DFT results

Calculations on 2H-WS2 (P63/mmc) with Nb on 12.5% of the W sites (2.3×10²¹ cm⁻³) (bulk layered crystal, periodic array of neutral dopants, at the undoped r2SCAN+rVV10 lattice, site symmetry -6m2) with r2SCAN+rVV10 (remark: not checked against measurements) yield a mean bond distance between the niobium atom and its first neighbours of 2.434 Å, a shift of Nb away from its nominal lattice site of 0.00 Å and a mean nearest-neighbour distance at the substitution site in the pristine host of 2.409 Å.